Computed values

With r2SCAN+rVV10, we obtain for BaMg4SiAs2 [P6_3/mmc, no. 194] a calculated band gap of 0.9 eV.
With r2SCAN+rVV10, we obtain for RbZn2AlAs3 [P4_2/mmc, no. 131] a volume of 24 Å³ per atom.